First-principles data

ScZn3AlO6 (R3m, #160), at a pressure of 4.5 GPa by DFT (r2SCAN) => change in volume -2.411 %
NaGaO2 (R-3m), on the lattice of AgGaO2 by optB88-vdW => calculated smallest direct gap 1.352 eV
CuHgScTe3 (Cm, #8) by DFT-PBEsol => bulk modulus 48 GPa
La3Cu2Sn4 (C2/m, #12), biaxial ε∥ = -1%, (100) plane by HISS => calculated band gap 0.0 eV
Bi4As2Se3 (P-3m1), +0.75% uniaxial strain along [1-100] by r2SCAN+D3(BJ) => energy relative to the unstrained cell 0.382 meV/atom, uniaxial stress, positive in tension 0.600 GPa
Ti3Sb (Cmcm) by DFT (r2SCAN) => formation energy -0.4 eV per atom
VCo5Al2 (R-3m, #166) by DFT (LDA) (remark: doubtful: it includes the strain energy of another functional's geometry) => formation energy -0.3 eV per atom
Pb4CdS2Se3 (R3m, #160), at a pressure of 2 GPa by DFT-PBEsol => lattice constant a 4.150 Å, lattice constant c 50.67 Å, density 8.186 g/cm³, mean distance to the nearest neighbour 2.898 Å, shortest distance from Pb to its first shell of neighbours 2.911 Å, longest distance from Pb to its first shell of neighbours 3.009 Å